1. Pt4Cu in I4/m, tetragonal, (110) facet, 12.9 Å thick film: DFT-LDA (remark: doubtful: it includes the strain energy of another functional's geometry) γ_surf 2.94 J/m2
2. Ca5ZnIn4 in P4/mmm, tetragonal, (110) facet, 8.0 Å thick film: r2SCAN+SOC (remark: doubtful: it includes the strain energy of another functional's geometry) γ_surf 0.73 J/m2
3. SnZrS3 in Pnma, orthorhombic, (010) facet, 3.7 Å thick film: DFT-LDA (remark: doubtful: it includes the strain energy of another functional's geometry) γ_surf 0.51 J/m2
4. W5Mo3 in P4/mmm, (110) surface, 8.9 Å film: EAM (force field) γ_surf 2.42 J/m2
5. CsAlTe2 in I4/mcm, tetragonal, (100) facet, 4.5 Å thick film: HSE06 hybrid DFT γ_surf 0.16 J/m2
6. Mg5Zn4 in I4/mmm, tetragonal, (100) facet, 8.7 Å thick film: BEEF-vdW (remark: doubtful: it includes the strain energy of another functional's geometry) γ_surf 0.74 J/m2
7. Cu5Ge in C2/m, monoclinic, (100) facet, 3.8 Å thick film: HSE12s (remark: doubtful: it includes the strain energy of another functional's geometry) γ_surf 1.30 J/m2
8. BaGaTaO5 in C2/c, monoclinic, (110) facet, 10.7 Å thick film: r2SCAN+D3(BJ) (remark: doubtful: it includes the strain energy of another functional's geometry) γ_surf 0.84 J/m2
9. Mo2SiGe3 in Cm, (010) surface, 9.8 Å film: HSE06 hybrid DFT (remark: doubtful: it includes the strain energy of another functional's geometry) γ_surf 2.47 J/m2
10. Mg4Pt2InAl in P-6m2, (11-20) surface, 6.7 Å film: SevenNet-0 (machine-learned potential) γ_surf 0.80 J/m2
11. Au3Ag2 in P4/m, tetragonal, (110) facet, 13.5 Å thick film: DFT (PBEsol) γ_surf 1.30 J/m2
12. BiGaO3 in Pmc21, orthorhombic, (010) facet, 11.8 Å thick film: MACE-MPA-0+D3(BJ) (machine-learned potential) γ_surf 1.03 J/m2
13. MgYPd4Sn2 in R-3m, (10-10) surface, 5.3 Å film: r2SCAN+SOC (remark: doubtful: it includes the strain energy of another functional's geometry) γ_surf 1.11 J/m2
14. Au2Ag3 in Immm, orthorhombic, (001) facet, 21.5 Å thick film: EAM (force field) γ_surf 0.99 J/m2
15. YNbAsO in P4/nmm, tetragonal, (100) facet, 3.9 Å thick film: r2SCAN meta-GGA γ_surf 1.40 J/m2
16. Zr5C4N in Immm, orthorhombic, (010) facet, 7.0 Å thick film: PET-OMAD-S (machine-learned potential) γ_surf 1.77 J/m2
17. BaAu2Sn2 in P4/nmm, tetragonal, (100) facet, 4.8 Å thick film: vdW-DF3-opt2 (remark: doubtful: it includes the strain energy of another functional's geometry) γ_surf 0.70 J/m2
18. Hf2Ni in I4/mcm, (101) surface, 10.0 Å film: MS2 (remark: doubtful: it includes the strain energy of another functional's geometry) γ_surf 2.17 J/m2
19. TaPt in P4/nmm, (110) surface, 7.1 Å film: HSE06 hybrid DFT (remark: doubtful: it includes the strain energy of another functional's geometry) γ_surf 2.23 J/m2
20. ZrFeRhGa in F-43m, (110) surface, 8.6 Å film: rMS-RPBEl (remark: doubtful: it includes the strain energy of another functional's geometry) γ_surf 1.88 J/m2
21. Hf3N4 in C2/m, (001) surface, 5.4 Å film: DFT (PBEsol) γ_surf 1.51 J/m2
22. Ir7Rh2 in P-31m, trigonal, (11-20) facet, 7.0 Å thick film: PET-MAD-S 1.6 (machine-learned potential) γ_surf 2.79 J/m2
23. Ga3NAsSb in Imm2, orthorhombic, (100) facet, 7.5 Å thick film: HISS (remark: doubtful: it includes the strain energy of another functional's geometry) γ_surf 0.37 J/m2
24. Y4AlSe2 in Cmcm, (010) surface, 13.2 Å film: r2SCAN meta-GGA γ_surf 1.01 J/m2